DFT results

WNbHfC2 (R3m, rhombohedral) by HSE => density of states within about 0.2 eV of the Fermi level 0.220 states/eV per atom
PbAt2 (P63mc), +2.4% uniaxial strain along [11-20] by rVV10 => energy relative to the unstrained cell 1.314 meV/atom, uniaxial stress, positive in tension 0.391 GPa